Sb1 Se1 Y1 [I4/mmm, no. 139] by r2SCAN+rVV10 → elastic stiffness C11 144 GPa, elastic stiffness C12 71.0 GPa, elastic stiffness C13 26.9 GPa, elastic stiffness C33 148 GPa, elastic stiffness C44 33.0 GPa, elastic stiffness C66 68.4 GPa
MnAu6Al [I4/mmm] by r²SCAN → elastic stiffness C11 200 GPa, elastic stiffness C12 84.3 GPa, elastic stiffness C13 143 GPa, elastic stiffness C33 150 GPa, elastic stiffness C44 52.6 GPa, elastic stiffness C66 3.9 GPa
Ga4 Hf3 Zn2 [C2/m, no. 12] by r²SCAN → elastic stiffness C46 9.9 GPa
Co2 Sn7 Sr3 [Cmmm, no. 65] by r²SCAN → elastic stiffness C44 17.5 GPa, elastic stiffness C55 35.9 GPa, elastic stiffness C66 23.8 GPa
TaMoRhPt [Pmmm] by r²SCAN → elastic stiffness C11 385 GPa, elastic stiffness C12 260 GPa, elastic stiffness C13 185 GPa, elastic stiffness C22 391 GPa, elastic stiffness C23 184 GPa, elastic stiffness C33 477 GPa
Ca2 Mo3 O8 [P1̄, no. 2] by r2SCAN+U → elastic stiffness C24 2.3 GPa, elastic stiffness C25 13.7 GPa, elastic stiffness C26 -5.9 GPa, elastic stiffness C34 5.6 GPa, elastic stiffness C35 -4.6 GPa, elastic stiffness C36 -0.5 GPa
3R-NbS₂ by r2SCAN+rVV10 → elastic stiffness C11 192 GPa, elastic stiffness C12 62.4 GPa, elastic stiffness C13 7.9 GPa, elastic stiffness C33 47.3 GPa, elastic stiffness C44 11.6 GPa, elastic stiffness C14 2.7 GPa
rhombohedral CoZrF₆ by r2SCAN+U → elastic stiffness C11 36.1 GPa, elastic stiffness C12 -21.3 GPa, elastic stiffness C13 10.8 GPa, elastic stiffness C33 56.8 GPa, elastic stiffness C44 31.8 GPa, elastic stiffness C14 -16.6 GPa